Simulation summary

DFT (r2SCAN) predicts that Cu3 Ti1(104) surface (P4/nmm, #129) has a surface energy of 1.8 J/m².
DFT (r2SCAN) gives LiAlTiO4 (P4322) a volume of 10 Å³ per atom.
DFT (r2SCAN) gives B1 Li1 Mg1 O3 (C2/c, #15) a formation energy of -2.7 eV per atom.
DFT (r2SCAN) predicts that interstitial K in orthorhombic MgSiN2 (Pna21) (remark: may include the filling of a band) has a binding energy of one added K atom of -8.86 eV and a voltage for one added K atom of -8.86 V.
the study of a defect in HSE06 (on r2SCAN's structures) gives a fluorine substitutional on oxygen in Nb4 O18 Ra2 Ti3 (P21/c, #14) a defect's deepest level by HSE06, from the nearer band edge of 0.25 eV and a dopant donor level below the conduction-band bottom, by HSE06 of 0.25 eV.
DFT (r2SCAN) gives Fe14 Ga1 V1 (Cmmm, #65) a density of 7.86 g/cm³, an energy above competing phases of 11 meV/atom, a cohesive energy of 4.61 eV/atom and a states at Fermi level of 0.47 per eV per atom.
DFT (r2SCAN) predicts that In1 Sn2 Te3 (P-3m1, #164) has a shear modulus of 21 GPa and a Young's modulus of 55 GPa.
r2SCAN+rVV10 gives Ge1 Te3 Zr1 (C2/m, #12) a density of 5.85 g/cm³, an energy above competing phases of 103 meV/atom, a cohesive energy of 4.09 eV/atom and a states at Fermi level of 0.15 per eV per atom.